- Sc4HfTiIr6 in C2/m: DFT-PBEsol (remark: without LO-TO splitting) highest phonon wavenumber at q = 0 (without LO–TO splitting) 294 cm-1
- trigonal Ti3Cu2Al3 in #156: EAM (force field) (remark: without LO-TO splitting) highest phonon wavenumber at q = 0 (without LO–TO splitting) 279 cm-1